Within transition-state theory on RPBE//r2SCAN+rVV10, the reaction Si3H8(g) → Si2H5* + SiH3* (dissociative adsorption; Si2H5 goes to the Si atom and SiH3 to the Ge atom) at neighbouring atoms of two dimers in one row (bare Si and bare Ge) on H/Si(001)-(2×1), H-covered everywhere but the reaction site (2.36 nm² surface cell) (remark: r2SCAN+rVV10 missed its lab check on barriers; a lower path may exist) is found to have a log10 r (r in s⁻¹ per free site), from the gas phase at 1 Torr and 400 °C of -3.8, a log10 r (r in s⁻¹ per free site), from the gas phase at 1 Torr and 600 °C of -2.8, a log10 r (r in s⁻¹ per free site), from the gas phase at 1 Torr and 800 °C of -2.1 and a log10 r (r in s⁻¹ per free site), from the gas phase at 1 Torr and 1000 °C of -1.6.